[AM05] WMo in R-3m (remark: doubtful: it includes the strain energy of another functional's geometry): relative energy vs. the P21/m polymorph = 412.0 meV per atom
[LDA] BaSb2 in Cmmm (remark: doubtful: it includes the strain energy of another functional's geometry): relative energy vs. the P21/m polymorph = 91.73 meV per atom
[PET-OMAD-S (machine-learned potential)] WNb in R-3m: relative energy vs. the P21/m polymorph = 456.7 meV per atom
[PBEsol] bismuth antimonide in R3m (remark: doubtful: it includes the strain energy of another functional's geometry): relative energy vs. the P21/m polymorph = -17.86 meV per atom